Bi1 Cs3 O3 (P2$_{1}$3) / HSE06 hybrid DFT / calculated VBM–CBM gap 4.28 eV
As4 Ba4 Ca10 Cs5 Sn5 (P4mm) / r2SCAN+rVV10 / ρ 3.83 g/cm³ / energy above the lowest-energy combination of other phases 29 meV per atom / cohesive energy 3.18 eV/atom / density of states at the Fermi level 0.05 per eV per atom